First-principles data

amorphous InGaZnO4 of low density (5.53 g/cm³), O atom (bonded to 3 Ga; 3.75 Å from the defect) at interstitial H (charge -1; as H on metal; nearest metals Zn at 1.7 Å, In at 1.9 Å, Ga at 3.1 Å, Ga at 3.4 Å and Zn at 3.4 Å)
functional: HSE06 on r2SCAN geometries
remark: such values missed their lab check; a learned potential made the glass; usually not the lowest form at this charge
C_Q (e²qQ/h) of ¹⁷O: 4.94 MHz